Calculated properties

## BaPt2Al2 (space group P4/nmm), (100) surface, 11.1 Å film
HSE06 results
work function Φ: 3.29 eV

## CoPSe (space group Pca21)
MACE-MPA-0 (machine-learned potential) results
softest optical mode frequency at q = 0 (negative if unstable): 147.9 cm^-1